Calculated properties

r2SCAN shifted to the HSE06 gap run on GaCd2KO4 (space group I-42m) finished: calculated energy difference ΔE (absorption onset minus band gap) = 0.06 eV, lowest photon energy with direct absorption coefficient α_dir ≥ 10 μm⁻¹ = 3.51 eV, direct optical absorption coefficient α at λ = 589 nm = 0.00 per μm, ideal solar conversion efficiency of a 0.5 micron thick PV cell without phonon-assisted absorption = 12.7 %
r2SCAN shifted to the HSE06 gap run on Cu2CaO4 (space group Pmna) finished: calculated energy difference ΔE (absorption onset minus band gap) = 0.19 eV, lowest photon energy with direct absorption coefficient α_dir ≥ 10 μm⁻¹ = 3.01 eV, direct optical absorption coefficient α at λ = 589 nm = 0.00 per μm, ideal solar conversion efficiency of a 0.5 micron thick PV cell without phonon-assisted absorption = 8.4 %